Simulation summary

We ran r²SCAN+rVV10 on Co at the coincidence interface of Rh(111) with two sheets of graphene (one solute atom per 0.81 nm², matched at 13:16 surface cells, rotated by 13.9°, graphene strained by -1.6% and -1.6%) (remark: the same calculation in r2SCAN missed its lab check; an idealized interface, with no sites tried inside the graphene; the host has moments that may be an artifact) and found that its Rice-Wang strengthening energy per solute atom (negative if embrittling) with the solute on the graphene fracture surface is 4.17 eV and its ΔW_sep per area, solute on the graphene fracture surface is 0.83 J m-2.